When ScGaAl2N4 (C2/m) is calculated with SevenNet-0 (machine-learned potential), the formation energy is -1.11 eV per atom.

When In2AsSb2P5 (I-4m2) (on the lattice of In2AsAl2P5) is calculated with HISS+SOC, the calculated E_gap is 0.00 eV.

When La4Al3In (C2/m) is calculated with r2SCAN, the Debye temperature from elastic constants is 268.8 K.

We ran HSE06+D3 on C2H8AtN (#12) and found that its density ρ is 2.991 g/cm3, its mean nearest-neighbour distance is 1.199 angstrom, its lattice parameter a is 10.94 angstrom, its b-axis lattice constant is 9.978 angstrom, its c is 5.511 angstrom and its lattice angle β of the conventional cell is 109.0 degrees.

When AlGa4In2As7 (#160) is calculated with r2SCAN, the atomic volume is 24.4 Å³ per atom.

When C8H24Cl2AuN4O8 (P-1) is calculated with r²SCAN+D3(BJ), the formation energy is -0.19 eV per atom.

When WCaSe4 (#13) is calculated with PET-MAD-S 1.6 (machine-learned potential) (remark: without LO-TO splitting), the highest phonon wavenumber at q = 0 (without LO–TO splitting) is 286 1/cm.

We ran r2SCAN on Cd3Zn5S6Te2 (P3m1) (+0.8% biaxial strain in the (0001) plane) and found that its atomic volume is 24.2 Å³ per atom.

When C6H14N4O4Se2 (#2) is calculated with rVV10, the G_VRH is 5.15 GPa, the VRH Young's modulus is 13.63 GPa and the Poisson's ratio (Hill) is 0.322.

We ran PBEsol on Li2GeTe3 (Cm) (Cm order) and found that its atomic volume is 26.4 Å³ per atom.

When Sn2Pd3Ag3 (#160) is calculated with PET-MAD-S 1.6 (machine-learned potential), the G_VRH is 20.92 GPa, the VRH Young's modulus is 59.12 GPa, the second-order elastic constant C11 is 169.9 GPa, the second-order elastic constant C12 is 94.77 GPa, the second-order elastic constant C13 is 75.36 GPa and the second-order elastic constant C33 is 186.3 GPa.

We ran LDA on (benzene)tricarbonylchromium (#11) (P = 3 GPa) and found that its conduction-band effective mass is 2.34 mₑ.

We ran DD-RSH-CAM on Na2PbI4 (Imma) and found that its calculated E_gap is 2.16 eV.

We ran PBEsol on Co5W (#65) and found that its longitudinal wave speed cL in a polycrystal is 6.052 km s⁻¹, its polycrystalline shear wave velocity is 3.348 km s⁻¹ and its Debye temperature from elastic constants is 500.5 K.

We ran r²SCAN+rVV10 on FeTi2Si2 (C2/m) (-3% biaxial strain in the (001) plane) and found that its spectral reflectance at 589 nm is 53.88 %, its index of refraction n for 589 nm light is 3.353, its extinction coefficient at 589 nm is 3.184, its index of refraction n for 193 nm light is 2.031 and its extinction coefficient at 193 nm is 2.073.

We ran r2SCAN on CoZr4Si4 (#12) and found that its electronic DOS in a window of about ±0.2 eV centered on the Fermi energy is 0.370 states/eV per atom.

When Cd2AgSbSe4 (#8) is calculated with PET-OMat-S (machine-learned potential), the atomic volume is 29.9 Å³ per atom.

We ran PET-OMat-S (machine-learned potential) on FeMn4Ni4 (I4/mmm) (remark: not the ground state) and found that its atomic volume is 10.7 Å³ per atom.

We ran PBEsol on InNb7 (#65) (P = 3 GPa) and found that its atomic volume is 17.5 Å³ per atom.

When Ca2SnO4 (Pbam) (+3% biaxial strain in the (010) plane, other dimensions held) is calculated with r2SCAN, the conduction-band effective mass is 0.37 mₑ.

We ran OFR2 on W5CoRu5Pt (Imm2) and found that its calculated E_gap is 0.00 eV.

When Ba3SiBr2 (#71) is calculated with r2SCAN, the atomic volume is 39.4 Å³ per atom.

When CdC2N2S2 (C2/c) is calculated with mTASK, the calculated direct gap Eg,dir is 3.787 eV.

We ran r²SCAN+rVV10 on FeS6F2 (#2) (spins antiparallel between neighbouring (100) planes) and found that its atomic volume is 18.3 Å³ per atom.